## Zr$_2$ScMg (P4mm)
LAK results
remark: doubtful: it includes the strain energy of another functional's geometry
formation energy: 0.0 eV per atom

## Au$_5$Ni (Cmmm)
AM05 results
density of states within about 0.2 eV of the Fermi level: 0.450 states/eV per atom

## HgSrAsI (R-3m)
rVV10 results
remark: without LO-TO splitting
highest zone-center phonon: 156 cm⁻¹

## Al$_4$CdZnO$_8$ (C2/m)
EV93 results
remark: doubtful
hole mass (harmonic mean over directions): 1.834 m_e

## Be$_2$Na$_2$AsP (C2/m)
HSE06 results
formation energy: -0.5 eV per atom

## Al$_6$WTaTi$_4$ (C2/m)
HSE06 results
formation energy: -0.4 eV per atom

## HfMgNa$_2$Te$_4$ (P2/m)
r2SCAN results
density: 5.451 g/cm³
mean distance to the nearest neighbour: 2.985 Å
lattice constant a: 7.370 Å
lattice constant b: 4.215 Å
lattice constant c: 7.831 Å
β of the conventional cell: 108.1 °

## LaAlBr6 (Fm-3m)
PET-MAD-S 1.6 (machine-learned potential) results
formation energy: -1.7 eV per atom